EtOH adsorbed on β-Si3N4(0001) with 6.0 OH and 6.0 NH per nm², coverage 0.67 per nm², intact; CCSD(T)-corrected RPA+rSE//r²SCAN+rVV10 (remark: not checked against measurements; the surface is metastable, as it has a lower form); E_slab+ads − E_slab − E_ads,free: -0.70 eV